First-principles data

formula, case, method, remark, E_rel of the parent crystal (reference: bulk monoclinic P21/c) [meV per cation]
unsupported (111) nanosheet of 5 cation layers taken from the cubic P4̄3m polymorph of HfO₂, "adsorbates: none, symmetry: constrained", r²SCAN on r²SCAN+rVV10 geometries, not checked against measurements, 176.4